Simulation summary

We ran WC on neutral nickel on the tin site (NiSn) in intermetallic Ni4AuCuSn2 [R-3m, #166] (32-atom cell) and found that its density of states within about 0.4 eV of the Fermi level is 0.710 states/eV per atom.
When the tantalum tungsten sulfide TaWS4 [Cm, #8] is calculated with PBE+D3(BJ), the density of states within about 0.4 eV of the Fermi level is 0.396 states/eV per atom.
We ran PBE on the neutral nitrogen self-interstitial (N_i) in rock salt titanium(III) nitride (32-atom cell) and found that its density of states within about 0.4 eV of the Fermi level is 0.380 states/eV per atom.
We ran r²SCAN on Ge3C [P-6m2] and found that its density of states within about 0.4 eV of the Fermi level is 0.134 states/eV per atom.
When ordered Ta0.5Nb0.5As0.5P0.5 [Imm2, #44] is calculated with PBEsol, the density of states within about 0.4 eV of the Fermi level is 0.217 states/eV per atom.
When a neutral missing phosphorus atom (VP) (next to 6 Cr) in tungsten chromium phosphide WCr2P3 [P-6m2, #187] (24-atom cell) is calculated with PBE, the density of states within about 0.4 eV of the Fermi level is 0.756 states/eV per atom.
When gamma′-AlCo3 is calculated with LDA, the density of states within about 0.4 eV of the Fermi level is 1.598 states/eV per atom, the spin polarisation near the Fermi level is -21.18 %, the shear modulus (Hill average) is 94.56 GPa, the Young's modulus (Hill average) is 250.7 GPa, the largest spin moment on one atom is 0.428 μB and the energy of mixing from Al and Co in the Fm-3m structure is -249.4 meV/atom.
We ran PBE on a neutral missing arsenic atom (VAs) in In2GaAs2Sb [P-3m1, #164] (under -0.8% of biaxial strain in the (0001) plane (on the ordered crystal's own axes), 24-atom cell) and found that its density of states within about 0.4 eV of the Fermi level is 0.422 states/eV per atom.
We ran rev-vdW-DF2 on chromium substituting for molybdenum (CrMo) in NbMoS2Se2 [P-6m2, #187] (1 in 4) and found that its density of states within about 0.4 eV of the Fermi level is 0.522 states/eV per atom.
We ran SCAN on the niobium molybdenum sulfide NbMoS4 [P-6m2, #187] (under +3% of biaxial strain in the (0001) plane) and found that its density of states within about 0.4 eV of the Fermi level is 0.364 states/eV per atom.
When a neutral missing aluminum atom (VAl) (site 6 of 10) in intermetallic RhPtCo3Al10 [Pm, #6] (30-atom cell) is calculated with PBE, the density of states within about 0.4 eV of the Fermi level is 0.417 states/eV per atom.
We ran PBE on Bi substituting for Sn (site 2 of 2) in Si2GeSn [P3m1] (1 in 8) and found that its density of states within about 0.4 eV of the Fermi level is 0.133 states/eV per atom.